With PBEsol on HSE06 geometries, we obtain for a nearest-neighbor C$_{N}$–S$_{N}$ pair in AlN (charge +1, spin 1/2, about Cs symmetry, nucleus: Al with 3 N at 1.87 to 1.89 Å and 1 C at 2.03 Å, 2.03 Å from the atom with the most spin) (remark: the isotropic part lacks core polarization) a ²⁷Al isotropic hyperfine coupling constant of 37.7 MHz and a ²⁷Al anisotropic hyperfine constant b (A∥ = a + 2b) of 13.5 MHz.